Computed values

wolframite-type InVO4 [P2/c], Cd substituting for V, 1 in 4 by PBEsol+SOC (remark: doubtful: the moment doesn't fit the electron count, so bands are partly filled on this k-mesh) => total spin magnetic moment of the cell 1.922 μ_B, largest single-site spin moment (m_max) 0.300 μ_B, maximum absolute site-resolved orbital moment m_orb 0.017 μ_B
La2FeAlO6 [I4/m, No. 87], Cd-for-Fe substitution (Cd_Fe), 1/4 substitution by PBEsol+SOC (remark: not the ground state) => total spin magnetic moment of the cell 11.96 μ_B, largest single-site spin moment (m_max) 3.923 μ_B, maximum absolute site-resolved orbital moment m_orb 0.022 μ_B
V2MnBr6 [C2/m], neutral Mn-on-V antisite, 27-atom cell by rVV10 (remark: not the ground state) => total spin magnetic moment of the cell 35 μ_B, largest single-site spin moment (m_max) 4.536 μ_B
SrCuMnSe3 [P2_1/m, No. 11], neutral vacancy on the Se sublattice (V_Se) (next to 3 Mn), supercell of 24 atoms by HSE => total spin magnetic moment of the cell 18 μ_B, largest single-site spin moment (m_max) 4.443 μ_B
Ba2Ag5BiS6 [C2/m, No. 12], As-for-S substitution (As_S) (next to 3 Ag, 2 Ba and 1 Bi), 8.33% As doping by DD-RSH-CAM (remark: doubtful) => total spin magnetic moment of the cell 0.000 μ_B, largest single-site spin moment (m_max) 0.000 μ_B
MgZn2O3 [Pm], neutral Mg vacancy (site 2 of 2), 24-atom cell by SCAN+rVV10 => total spin magnetic moment of the cell 2 μ_B, largest single-site spin moment (m_max) 0.414 μ_B
Mg3Cd2Zn3S8 [Pm, No. 6], Sb-for-Mg substitution (Sb_Mg) (site 3 of 3), 1/6 substitution by r²SCAN => total spin magnetic moment of the cell 1 μ_B, largest single-site spin moment (m_max) 0.289 μ_B
In2Al2P3As [R3m], S substituting for As (next to 3 Al and 1 In), 1 in 6 by r2SCAN+rVV10 (remark: doubtful) => total spin magnetic moment of the cell 0.500 μ_B, largest single-site spin moment (m_max) 0.044 μ_B
In3GaAl4As8 [Cm, No. 8], Si-for-In substitution (Si_In) (site 3 of 3), 1/6 substitution by LDA (remark: doubtful) => total spin magnetic moment of the cell 0.000 μ_B, largest single-site spin moment (m_max) 0.000 μ_B
hexagonal perovskite Ba3CaRu2O9, neutral Ru self-interstitial (Ru_i), supercell of 30 atoms by GGA-PBEsol (remark: not the ground state) => total spin magnetic moment of the cell 8 μ_B, largest single-site spin moment (m_max) 1.115 μ_B
MgCu2SiS4 [Pmn21], Ni substituting for Mg, 1 in 4 by LMBJ => total spin magnetic moment of the cell 2 μ_B, largest single-site spin moment (m_max) 1.510 μ_B
LaAgO [P4/nmm, No. 129], Mn-for-Ag substitution (Mn_Ag), 1/8 substitution by r2SCAN+rVV10 (remark: doubtful: the moment doesn't fit the electron count, so bands are partly filled on this k-mesh) => total spin magnetic moment of the cell 5.33 μ_B, largest single-site spin moment (m_max) 4.597 μ_B
scheelite hafnium germanate, Ir-for-Ge substitution (Ir_Ge), 12.5% Ir doping by GGA-PBEsol => total spin magnetic moment of the cell 1 μ_B, largest single-site spin moment (m_max) 0.479 μ_B
Ba2HfFeO6 [Fm-3m, No. 225], neutral Hf antisite on the Ba site (Hf_Ba), supercell of 30 atoms by HISS => total spin magnetic moment of the cell 14 μ_B, largest single-site spin moment (m_max) 4.237 μ_B
CaCu3Ir4O12 [Im-3, No. 204], Fe-for-Cu substitution (Fe_Cu), 1/6 substitution by HSE => total spin magnetic moment of the cell 1 μ_B, largest single-site spin moment (m_max) 2.970 μ_B
ferroelectric lithium tantalate [R3c, No. 161], Se-for-Li substitution (Se_Li), 1/8 substitution by PBEsol+SOC => total spin magnetic moment of the cell 0.991 μ_B, largest single-site spin moment (m_max) 0.404 μ_B, maximum absolute site-resolved orbital moment m_orb 0.302 μ_B
wurtz-stannite Cu2MnSiSe4, Ga-for-Si substitution (Ga_Si), 1/4 substitution by r²SCAN => total spin magnetic moment of the cell 19 μ_B, largest single-site spin moment (m_max) 4.383 μ_B
manganese thiogallate (MnGa2S4) [I-4, No. 82], Sn-for-Ga substitution (Sn_Ga) (site 1 of 2), 1/10 substitution by r²SCAN => total spin magnetic moment of the cell 24 μ_B, largest single-site spin moment (m_max) 4.377 μ_B
Mg2VI6 [P-1, No. 2], S-for-I substitution (S_I) (next to 3 Mg), 1/24 substitution by rVV10 => total spin magnetic moment of the cell 11 μ_B, largest single-site spin moment (m_max) 2.601 μ_B
fergusonite yttrium niobate, C-for-O substitution (C_O) (4-fold site), 1/16 substitution by GGA-PBEsol => total spin magnetic moment of the cell 2 μ_B, largest single-site spin moment (m_max) 0.965 μ_B
WMo2VTe8 [Pmm2, No. 25], P-for-Te substitution (P_Te) (site 3 of 4), 1/16 substitution by HSE => total spin magnetic moment of the cell 1 μ_B, largest single-site spin moment (m_max) 1.392 μ_B
Ca2H3Br [P-3m1, No. 164], neutral Ca self-interstitial (Ca_i), supercell of 54 atoms by r²SCAN => total spin magnetic moment of the cell 2 μ_B, largest single-site spin moment (m_max) 0.228 μ_B
InAl3B2P6 [P3m1, No. 156], Si-for-Al substitution (Si_Al) (site 1 of 3), 1/9 substitution by GGA-PBEsol (remark: doubtful) => total spin magnetic moment of the cell 0.204 μ_B, largest single-site spin moment (m_max) 0.010 μ_B
Rb2NaIrCl6 [I4/m, No. 87], neutral vacancy on the Cl sublattice (V_Cl) (6-fold site), supercell of 30 atoms by LDA => total spin magnetic moment of the cell 1 μ_B, largest single-site spin moment (m_max) 0.647 μ_B
Ge2SnF8 [C2/m, No. 12], O-for-F substitution (O_F) (site 3 of 3), 1/24 substitution by r2SCAN+rVV10 => total spin magnetic moment of the cell 1 μ_B
AgNCO [Cmcm, No. 63], Fe-for-Ag substitution (Fe_Ag), 1/8 substitution by LDA+U => total spin magnetic moment of the cell 3 μ_B, largest single-site spin moment (m_max) 3.184 μ_B
alpha-quartz silica, Bi-for-Si substitution (Bi_Si), 1/9 substitution by LDA => total spin magnetic moment of the cell 1 μ_B, largest single-site spin moment (m_max) 0.198 μ_B
CsCu3O2 [P-3m1], Zn substituting for Cu, 1 in 18 by r2SCAN+rVV10 => total spin magnetic moment of the cell 1 μ_B, largest single-site spin moment (m_max) 0.144 μ_B
SrNb2V2O11 [Cm], Hf substituting for V (site 1 of 2), 1 in 4 by GGA-PBEsol => total spin magnetic moment of the cell 1 μ_B
FrCuCl3 [C2/c, No. 15], Br-for-Cl substitution (Br_Cl) (5-fold site), 1/18 substitution by r²SCAN => total spin magnetic moment of the cell 6 μ_B, largest single-site spin moment (m_max) 0.583 μ_B
Al2PAs [R3, No. 146], Ge-for-Al substitution (Ge_Al) (site 3 of 4), 1/16 substitution by GGA-PBEsol (remark: doubtful: the moment doesn't fit the electron count, so bands are partly filled on this k-mesh) => total spin magnetic moment of the cell 0.852 μ_B, largest single-site spin moment (m_max) 0.087 μ_B
Na3HS2O8 [P2_1/c, No. 14], P-for-O substitution (P_O) (site 2 of 8), 1/32 substitution by GGA-PBEsol (remark: doubtful: the cell isn't fully relaxed) => total spin magnetic moment of the cell 1 μ_B, largest single-site spin moment (m_max) 0.121 μ_B